Simulation summary

Ti diffusion along the coincidence interface of Ir(111) with Ti-terminated TiN(111), matched at 16:13 surface cells, rotated by 13.9°, TiN strained by 0.8% and 0.8%
functional: RPBE
remark: the same calculation in r2SCAN missed its lab check; an idealized interface; metastable, as the host can rebuild around the defect
energy of the pair of substitutional Ti and a vacancy on Ir sites above the most stable state of Ti there: 1.14 eV